{"compound": "NdSb (100)/Hf (0001), fit 2", "method": "r2SCAN+rVV10", "interfacial work of separation [J m⁻²]": 2.13, "smallest cross-interface atomic separation [Å]": 2.83, "work function of NdSb minus that of Hf [eV]": -0.639}
{"compound": "Re (0001)/MgAu (111)", "method": "r2SCAN+rVV10", "interfacial work of separation [J m⁻²]": 2.71, "smallest cross-interface atomic separation [Å]": 2.79, "work function of Re minus that of MgAu [eV]": 0.869}
{"compound": "I-42d CuAlTe2(110) on Pm-3m BaSnO3(100), fit 3", "method": "r2SCAN+rVV10", "interfacial work of separation [J m⁻²]": 1.41, "smallest cross-interface atomic separation [Å]": 1.82, "interface dipole potential step ΔV [eV]": 1.15}
{"compound": "Cu2O (110)/MgAl2O4 (110)", "method": "r2SCAN+rVV10", "interfacial work of separation [J m⁻²]": 1.28, "smallest cross-interface atomic separation [Å]": 1.83, "interface dipole potential step ΔV [eV]": 0.671}
{"compound": "rhombohedral InSe (0001)/CeO2 (111)", "method": "r2SCAN+rVV10", "interfacial work of separation [J m⁻²]": 0.416, "smallest cross-interface atomic separation [Å]": 3.39, "interface dipole potential step ΔV [eV]": -0.384}
{"compound": "t-ZrO2 (001)/AgYTe2 (001)", "method": "r2SCAN+rVV10", "interfacial work of separation [J m⁻²]": 0.624, "smallest cross-interface atomic separation [Å]": 2.32, "interface dipole potential step ΔV [eV]": -0.168}
{"compound": "P-3m1 ZrSe2(0001) on P63/mmc MoSe2(0001)", "method": "r2SCAN+rVV10", "interfacial work of separation [J m⁻²]": 0.288, "smallest cross-interface atomic separation [Å]": 3.54, "interface dipole potential step ΔV [eV]": 0.170}
{"compound": "I-42m Cu2CdGeTe4(001) on Fddd Sc2S3(001)", "method": "r2SCAN+rVV10", "interfacial work of separation [J m⁻²]": 0.470, "smallest cross-interface atomic separation [Å]": 2.23, "interface dipole potential step ΔV [eV]": -0.0687}
{"compound": "C2/c ZnSiO3(110) on R-3c Ga2O3(10-11)", "method": "r2SCAN+rVV10", "interfacial work of separation [J m⁻²]": 1.08, "smallest cross-interface atomic separation [Å]": 1.88, "interface dipole potential step ΔV [eV]": 0.0639}
{"compound": "Au (111)/ZnTiO3 (10−14) (ilmenite type)", "method": "r2SCAN+rVV10", "remark": "this method failed a lab check: a work of adhesion's change between two substrates", "interfacial work of separation [J m⁻²]": 0.720, "adhesion work (no more than twice the surface energy of the metal) [J m⁻²]": 0.715, "θc [deg]": 115}
{"compound": "Ag (110)/GdNbO4 (010)", "method": "r2SCAN+rVV10", "remark": "this method failed a lab check: work of separation", "interfacial work of separation [J m⁻²]": 0.592}
{"compound": "Fe (110)/ZrO2 (111) (baddeleyite structure)", "method": "r2SCAN+rVV10", "remark": "this method failed a lab check: a work of adhesion's change between two substrates", "interfacial work of separation [J m⁻²]": 1.71, "adhesion work (no more than twice the surface energy of the metal) [J m⁻²]": 1.71, "θc [deg]": 113, "observed": "Fe on ZrO2: work of adhesion 1.37 J/m² (liquid metal, in Ar + H2, sessile drop contact angle)"}